Simulation summary

Q: What does mBEEF give for Mg8RuRh3Ir2Au2 in Pm (remark: doubtful: it includes the strain energy of another functional's geometry)?
A: The Mg4Rh2IrAu–Mg4Ru2IrAu mixing energy (R-3m endmembers as reference) is -0.242 meV/atom.

Q: What does optB88-vdW give for Mg8Ru3RhIr2Au2 in Pm (remark: doubtful: it includes the strain energy of another functional's geometry)?
A: The Mg4Rh2IrAu–Mg4Ru2IrAu mixing energy (R-3m endmembers as reference) is -0.031 meV/atom.